Simulation summary

At the detailed balance with unit sticking on r2SCAN+rVV10//rev-vdW-DF2 level, atomic I adsorbate on the NiAl(100) surface with Al termination (remark: the same calculation in rev-vdW-DF2 missed its lab check on binding energies) shows a base-10 logarithm of the desorption rate constant in s⁻¹ at 200 °C of -22.7, a base-10 logarithm of the desorption rate constant in s⁻¹ at 300 °C of -16.3 and a base-10 logarithm of the desorption rate constant in s⁻¹ at 400 °C of -11.8.